LAK gives a neutral As vacancy defect (Vac_As) (site 1 of 5) in In2Al3As5 [Cm] (30-atom supercell) (remark: doubtful) a net spin magnetisation per cell of 0.333 Bohr magnetons and a maximum local spin moment of 0.044 Bohr magnetons.